Formula, Space group, System, Theory, Remark, Result
thermal atomic layer deposition of NiSi₂ from Ni(CO)₄ followed by SiH₄ on the Si-terminated NiSi₂(111) surface, -, "doses: 10 Pa for 2 s then 100 Pa for 10 s, with 5 s purges", a mean-field microkinetic model on r²SCAN+rVV10//rev-vdW-DF2 (worse than guessing on published processes), "this model missed its lab check; growth from the precursor alone may be false; the model has no sink for the precursor's carbon, so any that stays limits growth; saturation is unsure, as dense layers rebuild the surface; self-limited growth, off the film's composition, with solid SiO2 favoured; not yet steady", net areal density of Ni atoms added per cycle at 200 °C 0.21 atoms/nm²; net areal density of Si atoms added per cycle at 200 °C 0.19 atoms/nm²
"Al/Nb co-substituted Pca2₁ HfO₂ (Al on 3.12% of cation sites, Nb on 3.12% of cation sites)", -, "stress-free, one quasi-random Hf30AlNbO64 cell", r²SCAN+rVV10, -, effective CN of O 3.4; average bond distance of O to its bonded neighbors 2.118 angstrom
cubic yttrium(III) oxide, -, "O self-interstitial adjacent to the O self-interstitial, in its lowest form at each charge", r2SCAN meta-GGA, not checked against measurements, "relaxation volume for q = -2, E_F at the VBM 17.9 Å3; relaxation volume at charge -2, Fermi level at the bottom of the conduction band 9.2 Å3; lowest (most negative or least positive) strain derivative of the formation energy among defect orientations, (001) biaxial tension, charge state -2, Fermi level at the valence band maximum -200 meV/%; maximum dE_f/dε over defect orientations for biaxial tensile strain in the (001) plane, q = -2, E_F at the VBM -137 meV/%; lowest slope of formation energy vs. tensile strain among defect orientations, uniaxial stress along [110], charge -2, Fermi level at the valence band maximum -129 meV/%; max. dE_f/dε over orientations (uniaxial stress ∥ [110], tensile ε > 0, q = -2, E_F = E_VBM) -32 meV/%"
quartz (silicon dioxide), P3₂21, "substitutional Tc on the Si site, charge +2, spin 1/2, about C2 symmetry, nucleus: Tc with 4 O at 1.74 to 1.75 Å, part of the defect and with the most spin", HSE06 hybrid DFT, "not checked against measurements; the sign means little, as η is near 1", quadrupole coupling eQVzz/h of ⁹⁹Tc 14.9 MHz; EFG asymmetry parameter η 0.93
[Al(C₃H₂O₄)₂(H₂O)₂]⁻ anion in water, -, "octahedral, singlet, ligand bound by 4 carboxyl O; ligand, in any protonation state: malonate", B3LYP-D4/C-PCM with no outer waters, -, smallest bond length r(Al–O) to a ligand carboxyl group 1.852 angstrom; length of the longest aluminum–carboxyl oxygen bond 1.868 angstrom; Al–O(water) bond distance 1.989 angstrom
amorphous-phase InGaZnO₄, -, "Zn atom (bonded to 4 O; 3.63 Å from the defect) at an O vacancy holding one H (charge -1; as H on metal; the missing O was bonded to 1 In, 1 Ga and 1 Zn; nearest metals Ga at 1.4 Å, In at 1.7 Å, Zn at 2.2 Å, Zn at 3.3 Å and In at 3.5 Å)", LAK on r²SCAN geometries, "such values missed their lab check; a learned potential made the glass; metals trap two of the electrons, and in HSE06 such forms are almost never as stable as charge +1", ⁶⁷Zn quadrupole coupling C_Q (eQV_zz/h) -22.5 MHz
the gas-phase dissociative electron attachment e⁻ + CoF(NH2) → Co(NH2) + F⁻, -, -, PBE0-D3(BJ)//ωB97X-D3(BJ), not checked against measurements, thermochemical threshold E_th(0 K) 2.14 eV
zirconium disilicide (ZrSi₂), Cmcm, "(131) facet, outer planes as cut: Si/Zr/Si2/ZrSi at depths of 0.0/0.1/0.2/0.4 Å, axes: 3.7 × 14.8 × 3.7 Å", rev-vdW-DF2, not checked against measurements, surface energy 1.75 J/m2
H–Si(111) (one Si–H bond per top-layer atom), -, "C atom (in C9H24HfN3; bonded to 3 H and N; one of 3 alike) of the adsorbed product of the step Si-H* + Hf(NEtMe)4 → Si-Hf(NEtMe)3* + HNEtMe, coverage 0.87 per nm²", r²SCAN on r²SCAN+rVV10 geometries, the product may have lower forms, "C Bader charge (ground state) 0.43 e; Bader atomic charge q(C) in the core-hole final state, hole charge counted -0.76 e; Bader electrons gained by the adsorbate upon core-hole creation (overestimates the charge transfer) 0.16"
Ir_3/IrO₂(110) (clean surface), -, unreacted with the surface, RPBE, the same calculation in r2SCAN+rVV10 missed its lab check; the thin slab distorts, energy of the heaped or upright form less the flat-lying form -0.02 eV
a-In–Ga–Zn–O with cation ratio In:Ga:Zn = 2:2:1, -, "O atom (bonded to 2 In and 2 Ga; 2.93 Å from the defect) at interstitial H (charge -1; as H on metal; nearest metals Ga at 1.5 Å, Ga at 2.5 Å, In at 2.6 Å, In at 3.0 Å and In at 3.1 Å)", HSE06 on r²SCAN geometries, such values missed their lab check; a learned potential made the glass; usually not the lowest form at this charge; includes a lasting rearrangement of the glass, C_Q (e²qQ/h) of ¹⁷O -3.75 MHz
Ir(CO)₂(NO)⁻ formation through loss of neutral CO in DEA to gaseous Ir(CO)₃(NO), -, -, PBE0-D3(BJ)//ωB97X-D3(BJ), not checked against measurements, thermochemical threshold E_th(0 K) -0.78 eV
Si(CH3)2 adsorbed on Ir(111), -, -, RPBE//rev-vdW-DF2, the same calculation in rev-vdW-DF2 missed its lab check, "energy of formation from CH₄(g), SiH₄(g) and H₂(g) -0.49 eV"
a 5-atom Zn cluster on W(110), -, unreacted with the surface, DFT (PBEsol), the same calculation in r2SCAN+rVV10 missed its lab check, energy of the heaped or upright form less the flat-lying form 0.97 eV
3C-silicon carbide, F4̄3m, "substitutional Pt on the C site, charge +1, 1 unpaired electron, no free-carrier scattering, 1e20 defects/cm³", r²SCAN + T-matrix and Boltzmann transport, this method missed its lab check on dopants that give free carriers; the defect's scattering is probably a little low; leaves out scattering by the defect's spin or reorientation, phononic thermal conductivity k_ph at 200 K 179 W/(m K); phononic thermal conductivity k_ph at 400 K 133 W/(m K); phononic thermal conductivity k_ph at 600 K 103 W/(m K)
bare (100) face of TaC, -, -, r²SCAN on r²SCAN+rVV10 geometries, -, workfunction 3.52 eV